First-principles data

## Rh3Pd2 (R-3m)
r²SCAN results
density of states at the Fermi energy: 1.31 per eV per atom

## La3Mg (Pm-3m)
r²SCAN results
density of states at the Fermi energy: 1.12 per eV per atom

## potassium sodium cerium sulfide K₄NaCe₃S₈ (No. 166)
r2SCAN+rVV10 results
density of states at the Fermi energy: 0.92 per eV per atom

## V-Ga-Al compound VGaAl (No. 139)
r²SCAN results
density of states at the Fermi energy: 0.36 per eV per atom

## La-Ir-Au compound La₄Ir₂Au (No. 62)
r²SCAN results
density of states at the Fermi energy: 0.62 per eV per atom

## MgPd6Pt (Fm-3m)
r²SCAN results
density of states at the Fermi energy: 1.35 per eV per atom

## Sr3Rh4As4 (Pmmm)
r²SCAN results
density of states at the Fermi energy: 0.45 per eV per atom

## NiCuBi2 (P-3m1)
r²SCAN results
density of states at the Fermi energy: 0.39 per eV per atom

## LaRh4Se8 (R-3m)
r²SCAN results
density of states at the Fermi energy: 0.67 per eV per atom

## Sr-In-Ga compound Sr₄InGa₂ (No. 166)
r²SCAN results
density of states at the Fermi energy: 0.47 per eV per atom

## magnesium nickel arsenide MgNi₃As₂ (No. 12)
r²SCAN results
density of states at the Fermi energy: 0.45 per eV per atom

## Sr-Ca-Sn compound SrCaSn₆ (No. 166)
r²SCAN results
density of states at the Fermi energy: 0.41 per eV per atom